DFT results

Hg₃Sn₂Se₄Te in R3m
functional: r2SCAN meta-GGA
remark: doubtful
DOS within ~0.2 eV of EF: 0.336 states/eV per atom

Ta₂SiGe in P2/m
functional: DFT (PBEsol)
DOS within ~0.2 eV of EF: 0.415 states/eV per atom
average vF: 7.547 10⁵ m/s
G_VRH: 80.82 GPa
Young's modulus (Voigt–Reuss–Hill average): 211.4 GPa
intraband plasma frequency ωp (isotropic average): 6.838 eV
direction-averaged ρλ: 9.208 10⁻¹⁶ Ω m²

SbTe in I4/mmm
functional: DFT (PBEsol)
DOS within ~0.2 eV of EF: 0.420 states/eV per atom
average vF: 11.15 10⁵ m/s

Mg4Al in Immm
functional: HSE06 hybrid DFT
DOS within ~0.2 eV of EF: 0.329 states/eV per atom